* AsCdPTi (R3m, #160), (0001)-plane biaxial strain: +1%: DFT (PBEsol) ε$_⊥$ (normal to the (0001) plane) -1.573 %
* Ag$_2$Au$_5$ (R$\bar{3}$m, #166), (0001)-plane biaxial strain: -1.5%: DFT (PBE) ε$_⊥$ (normal to the (0001) plane) 1.590 %
* CoNi$_2$Si$_6$ (P$\bar{3}$m1, #164), (0001)-plane biaxial strain: +0.75%: DFT (PBE) ε$_⊥$ (normal to the (0001) plane) -0.351 %
* ordered MoS$_{1.5}$Se$_{0.5}$ (P3m1, #156), (0001)-plane biaxial strain: +1.5%: PBE+D3(BJ) ε$_⊥$ (normal to the (0001) plane) -0.516 %
* GaInO$_6$Y$_2$ (P$\bar{6}$m2, #187), (0001)-plane biaxial strain: +1%: DFT (PBEsol) ε$_⊥$ (normal to the (0001) plane) -1.141 %
* Bi2Te (P-3m1), -0.75% biaxial strain in the (0001) plane: DFT (PBE) ε$_⊥$ (normal to the (0001) plane) 0.935 %
* NbS$_2$TaTe$_2$ (P$\bar{6}$m2, #187), (0001)-plane biaxial strain: -1.5%: PBE+D3(BJ) ε$_⊥$ (normal to the (0001) plane) 1.289 %
* HfN$_5$Ti$_2$V$_2$ (R3m, #160), (0001)-plane biaxial strain: -1.6%: DFT (PBE) ε$_⊥$ (normal to the (0001) plane) 1.316 %
* Bi$_2$FeO$_6$Ru (R3, #146), (0001)-plane biaxial strain: +0.5%: DFT (PBEsol) ε$_⊥$ (normal to the (0001) plane) -0.897 %
* Al$_4$Nb$_3$Ru$_8$Ti (R$\bar{3}$m, #166), (0001)-plane biaxial strain: +2.4%: DFT (PBEsol) ε$_⊥$ (normal to the (0001) plane) -1.827 %
* BiNb$_2$S$_4$Sb (P$\bar{3}$m1, #164), (0001)-plane biaxial strain: -0.5%: DFT (PBE) ε$_⊥$ (normal to the (0001) plane) 0.162 %
* Hf$_3$S$_3$Se$_5$Zr (P3m1, #156), (0001)-plane biaxial strain: +1.2%: PBE+D3(BJ) ε$_⊥$ (normal to the (0001) plane) -0.497 %